Calculated properties

PBEsol, at 300 K with vibrations predicts that N4 Na1 Ti3 (space group C2/m, monoclinic) has a mean atomic volume at T = 300 K from the PBEsol functional with lattice vibrations of 9.86 Å3/atom.
r2SCAN predicts that Co3ZnN (space group Pm-3m) has a ΔH_f of -0.05 eV per atom.